crystal, space group, case, theory, result
Hf5Pt3, P4/mmm, -, PET-OMat-S (machine-learned potential), ΔHf -0.81 eV atom⁻¹
A-type Y2O3, P-3m1, -2.4% uniaxial strain along [1-100], PET-OMat-S (machine-learned potential), strain energy 1.777 meV atom⁻¹; uniaxial tensile stress (negative in compression) -1.894 GPa